DFT results

Within HSE06, a complex of a Si antisite on the C site and Si-site Mg (Si_{C}–Mg_{Si}) in 4H-carborundum (4H polytype, charge +3, spin 1/2, on the quasi-cubic site of C and the quasi-cubic site of Si, about Cs symmetry, nucleus: Si with 3 C at 1.83 to 1.91 Å and 1 Mg at 2.37 Å, with the most spin, mean of 2 alike) is found to have an integrated spin magnetization in the atom's Voronoi volume of 0.257 electrons, a s-orbital spin population in the atom's PAW sphere of 0.017 electrons, a site-projected net spin of p character (PAW sphere) of 0.113 electrons and a d-orbital spin population in the atom's PAW sphere of 0.007 electrons.